DFT results

- gold (Au), (111) thin film, ~13 Å thick: LDA N(E) within ~0.2 eV of E$_{F}$ 0.270 states/eV per atom
- lithium disilicate (Li$_{2}$Si$_{2}$O$_{5}$) in No. 37, Cl-for-O substitution (2-fold site), 1 in every 20 substituted: PBE calculated maximum gap around the Fermi energy 4.130 eV, calculated energy gap between occupied and unoccupied states 0.538 eV
- NbMoN$_{2}$ in No. 187, (11$\bar{2}$0) slab, 7.3 Å thick: SevenNet-l3i5 (machine-learned potential) surface energy σ 1.3 J m⁻²
- tetradymite-type Bi$_{2}$Se$_{2}$Te, free-standing 2D crystal, 1L nanosheet: PBEsol electron affinity χ 4.6 eV
- Ti2Ag, (001) film, about 12 Å thick, with Zr for the outermost Ti: PBE N(E) within ~0.2 eV of E$_{F}$ 1.072 states/eV per atom
- tetragonal Hf₂SrBaO₆ in I4̄2m: PBE minimum optical phonon frequency ω$_{min}$ at the Γ point (imaginary modes negative) 16.52 cm^-1
- chalcopyrite BeSnAs2 in I-42d, neutral Be vacancy, 32-atom cell: PBE+D3(BJ) calculated maximum gap around the Fermi energy 0.540 eV, calculated energy gap between occupied and unoccupied states 0.000 eV
- CsOs$_{2}$O$_{6}$ in No. 141: r²SCAN N(E) within ~0.4 eV of E$_{F}$ 0.578 states/eV per atom
- NiBNBi in P4/nmm, sheet, 1 layer: PBE+D3(BJ) E$_{vac}$ − E$_{F}$ 3.4 eV
- magnesium chromite (MgCr$_{2}$O$_{4}$) in No. 141, Cl-for-O substitution, 1 in every 16 substituted: r²SCAN unit-cell edge length a 5.999 Å, unit-cell parameter c 8.368 Å, doped-site bond distance d$_{avg}$, averaged over the 4 nearest neighbours 2.367 Å, change in average atomic volume 4.111 %
- NiMn in P4/mmm: PBEsol (remark: doubtful) N(E) within ~0.4 eV of E$_{F}$ 0.961 states/eV per atom
- TiVGe$_{2}$Si$_{2}$ in No. 22, neutral vacancy on the Ge sublattice, 36-atom supercell: r²SCAN N(E) within ~0.4 eV of E$_{F}$ 0.408 states/eV per atom
- WCu in No. 67, (001) slab, 8.0 Å thick: LDA E$_{vac}$ − E$_{F}$ 5.7 eV
- α-quartz silica in No. 154, (0001) slab, 7.3 Å thick: r²SCAN+D4 (remark: doubtful: it includes the strain energy of another functional's geometry) surface energy σ 2.7 J m⁻² [expt.: SiO2 (quartz, P3121): mean surface energy = 0.78 J/m² (powder)]
- WSiC2 in P63mc, (11-20) surface, 4.7 Å film: PBEsol (remark: doubtful: it includes the strain energy of another functional's geometry) surface energy σ 2.3 J m⁻²
- TaMo3S8 in P-6m2: GFN1-xTB (tight binding) (remark: doubtful: it relaxed to a cell whose proportions differ from the given one's by over 8%) bulk elastic modulus 56 GPa